* polar orthorhombic (Pca21) Hf₀.₅Zr₀.₅O₂ with Y on 6.25% of the cation sites and compensating vacancies on 1.56% of the O sites, in-plane cell vectors of the polar phase's (001) plane scaled by -3% biaxial strain, own orientation of lowest energy, one special quasi-random Hf₁₅Zr₁₅Y₂O₆₃ cell: r²SCAN+rVV10 mean Bader charge of Y 2.23 e, mean Bader charge of Hf 2.72 e, mean Bader charge of Zr 2.68 e, mean Bader charge of O -1.36 e
* vacancy-compensated P21/c ZrO₂ with 6.25 cation% Y and 1.56% of the O sites empty (dopants filling adjacent cation layers in sequence, layer normal along c of the polar phase), unstrained Zr₃₀Y₂O₆₃ supercell: r²SCAN+rVV10 mean Bader charge of Y 2.21 e, mean Bader charge of Zr 2.68 e, mean Bader charge of O -1.35 e